{"formula": "bare Rh(111) surface", "case": "surface Rh atom (bonded to 9 Rh, and to P of the adsorbate; 0.1 Å above the adsorbate-free surface's top heavy atom) beside reacted PH3 (split into HP (on Rh) and 2 × H (on Rh)), surface coverage 1.01 nm⁻²", "xc": "PBEsol ΔSCF on r²SCAN+rVV10 geometries", "remark": "its lab check passed, but had no case like this; other products may be lower", "EB(Rh 3d5/2) (EF = 0, calibrated to one experimental line) [eV]": 307.07, "Rh 3d5/2 chemical shift referenced to the substrate's own Rh 3d5/2 line [eV]": -0.15}